Simulation summary

Within HSE06, CaLa2InS (space group P4/mmm) is found to have a theoretical E$_{gap}$ of 0.00 eV.
HfN$_{2}$Nb (space group P$\bar{6}$m2) (1/1 superlattice) was studied in r2SCAN, where its theoretical E$_{gap}$ equals 0.00 eV.
AgSeSrTe$_{2}$Y (space group Cmcm) was studied in HSE06, where its theoretical E$_{gap}$ equals 1.63 eV.
NbWMo2Si8 (space group P4/mmm) was studied in rev-vdW-DF2, where its theoretical E$_{gap}$ equals 0.00 eV.